Simulation summary

cubic YbNi₄In (F4̄3m, #216)
functional: r2SCAN meta-GGA
remark: the magnetic order is undecided
largest atomic magnetic moment: 0.21 μB
μ_0M_s: 0.11 T
abs(P(E_F)): 40 %
energy by which FM order is favored over the best competing order: 2 meV per magnetic atom

rhombohedral Ho₆Ni₁₃Si₃ (R3̄m, #166)
functional: r2SCAN meta-GGA
remark: 4f moments left out
largest atomic magnetic moment: 0.51 μB
μ_0M_s: 0.00 T
abs(P(E_F)): 0.00 %
energy by which FM order is favored over the best competing order: -10 meV per magnetic atom

rhombohedral NiTi(PO₄)₂ (R3, #146)
functional: r²SCAN+U
largest atomic magnetic moment: 1.76 μB
μ_0M_s: 0.00 T
energy by which FM order is favored over the best competing order: -2 meV per magnetic atom

triclinic CuV₃O₈ (P1̄, #2)
functional: r²SCAN+rVV10
largest atomic magnetic moment: 0.70 μB
μ_0M_s: 0.00 T
energy by which FM order is favored over the best competing order: -27 meV per magnetic atom

rhombohedral BaFe₆Co₆B₆ (R3̄m, #166)
functional: r2SCAN meta-GGA
largest atomic magnetic moment: 2.63 μB
μ_0M_s: 1.09 T
abs(P(E_F)): 30 %
energy by which FM order is favored over the best competing order: 27 meV per magnetic atom

orthorhombic KMnO₂ (Cmcm, #63)
functional: r²SCAN+U
largest atomic magnetic moment: 3.19 μB
μ_0M_s: 0.00 T
energy by which FM order is favored over the best competing order: -53 meV per magnetic atom

TcPt4 (I4/m)
functional: r2SCAN meta-GGA
largest atomic magnetic moment: 1.15 μB
μ_0M_s: 0.00 T
abs(P(E_F)): 0.00 %
energy by which FM order is favored over the best competing order: -11 meV per magnetic atom

MnNi8Zn3N3 (Pmma)
functional: r2SCAN meta-GGA
largest atomic magnetic moment: 2.90 μB
μ_0M_s: 0.00 T
abs(P(E_F)): 0.00 %
energy by which FM order is favored over the best competing order: -36 meV per magnetic atom